In₂PbS₄(100) (space group Pnma), terminated by S over In; r2SCAN meta-GGA; out-of-plane displacement of outer sulfur atoms (positive away from the slab centre) 0.30 Å
WCoB (space group Pnma), (100) surface, ending in B over Co; r2SCAN meta-GGA; out-of-plane displacement of outer boron atoms (positive away from the slab centre) -0.23 Å
Mo3Ir (space group Pm-3n), (111) surface, ending in half a plane of Ir over 3 Mo; r2SCAN meta-GGA; out-of-plane displacement of outer iridium atoms (positive away from the slab centre) -0.28 Å
BiIn₂S₄(011) (space group Imma), terminated by a half layer of Bi over In; r2SCAN+rVV10; out-of-plane displacement of outer bismuth atoms (positive away from the slab centre) -0.37 Å
CaGaSn (space group P63/mmc), (10-10) surface, ending in 0.5 Ca (out of 2 Ca) over Ga (out of GaSn), Sn (out of GaSn), 1.5 Ca (out of 2 Ca) and GaSn; r2SCAN meta-GGA; out-of-plane displacement of outer calcium atoms (positive away from the slab centre) -0.21 Å
Sr2YbSbO6 (space group P21/c), (10-1) surface, ending in O over O and O; r2SCAN meta-GGA; out-of-plane displacement of outer oxygen atoms (positive away from the slab centre) -0.36 Å
Bi₂CaO₆(10-11) (space group P-31m), terminated by O over O and Bi; r2SCAN meta-GGA; out-of-plane displacement of outer oxygen atoms (positive away from the slab centre) -0.05 Å
Y3WB7 (space group Cmcm), (100) surface, ending in Y3WB7 over Y3WB7; r2SCAN meta-GGA; out-of-plane displacement of outer yttrium atoms (positive away from the slab centre) 0.24 Å; out-of-plane displacement of outer tungsten atoms (positive away from the slab centre) -0.14 Å
InNb₆Sb(100) (space group Pm-3), terminated by a half layer of Nb₂Sb over Nb; r2SCAN meta-GGA; out-of-plane displacement of outer niobium atoms (positive away from the slab centre) -0.34 Å; out-of-plane displacement of outer antimony atoms (positive away from the slab centre) -0.03 Å
C₁₂H₈Hg₂I₄N₆(111) (space group P-1), terminated by I (out of C₂N₂I) over I, Hg, 2 H, H, C₂N₂ (out of C₂N₂I) and CN; r2SCAN+rVV10; out-of-plane displacement of outer iodine atoms (positive away from the slab centre) 0.03 Å
AuPt₄U(100) (space group F-43m), terminated by a half layer of Au over 2 Pt; r2SCAN meta-GGA; out-of-plane displacement of outer gold atoms (positive away from the slab centre) -0.26 Å
InN₃Zr₄(10-10) (space group P6₃/mmc), terminated by In (out of InZr₂N₂) over 2 Zr (out of Zr₄N₂), 2 N (out of InZr₂N₂), InZr₂ (out of InZr₂N₂), Zr₂N₂ (out of Zr₄N₂), Zr₂N₂ (out of InZr₂N₂) and InZr₂N₂; r2SCAN meta-GGA; out-of-plane displacement of outer indium atoms (positive away from the slab centre) -0.10 Å
Nb₂O₇Sr₃(103) (space group I4/mmm), terminated by a half layer of O over Sr; r2SCAN meta-GGA; out-of-plane displacement of outer oxygen atoms (positive away from the slab centre) -0.10 Å
BaHgSn (space group P63/mmc), (0001) surface, ending in half a plane of Ba over HgSn; r2SCAN meta-GGA; out-of-plane displacement of outer barium atoms (positive away from the slab centre) -0.45 Å
CaNSnSr(150) (space group Cmcm), terminated by Sn over SrCa; r2SCAN meta-GGA; out-of-plane displacement of outer tin atoms (positive away from the slab centre) -0.27 Å
CuNdSi(10-12) (space group P6₃/mmc), terminated by CuSi over 2 Nd; r2SCAN meta-GGA; out-of-plane displacement of outer copper atoms (positive away from the slab centre) -0.21 Å; out-of-plane displacement of outer silicon atoms (positive away from the slab centre) -0.22 Å
calcite (CCaO₃), (10-11) slab, terminated by a half layer of CaO₂ over CO; r2SCAN meta-GGA; out-of-plane displacement of outer calcium atoms (positive away from the slab centre) -0.39 Å
Sc6IrO12 (space group R-3), (0001) surface, ending in 3 O over 3 O and 3 Sc; r2SCAN meta-GGA; out-of-plane displacement of outer oxygen atoms (positive away from the slab centre) -0.10 Å
half-Heusler GdPtSb(110), terminated by GdPtSb over GdPtSb; r2SCAN meta-GGA; out-of-plane displacement of outer antimony atoms (positive away from the slab centre) 0.12 Å; out-of-plane displacement of outer gadolinium atoms (positive away from the slab centre) 0.00 Å; out-of-plane displacement of outer platinum atoms (positive away from the slab centre) -0.24 Å
AgS₂Y(100) (space group Pnma), terminated by S over Ag; r2SCAN meta-GGA; out-of-plane displacement of outer sulfur atoms (positive away from the slab centre) 0.17 Å
CoCrO₄(110) (space group Cmcm), terminated by O over Cr and 2 O; r2SCAN+U; out-of-plane displacement of outer oxygen atoms (positive away from the slab centre) -0.13 Å
CrGe₃La(0001) (space group P6₃/mmc), terminated by a half layer of Cr over LaGe₃ and Cr; r2SCAN meta-GGA; out-of-plane displacement of outer chromium atoms (positive away from the slab centre) -0.28 Å
Li₂Pt(10-10) (space group P6/mmm), terminated by Li over Pt; r2SCAN meta-GGA; out-of-plane displacement of outer lithium atoms (positive away from the slab centre) 0.01 Å
LaYS3 (space group P21/m), (100) surface, ending in S over Y (out of YS), S (out of YS) and LaS; r2SCAN meta-GGA; out-of-plane displacement of outer sulfur atoms (positive away from the slab centre) -0.27 Å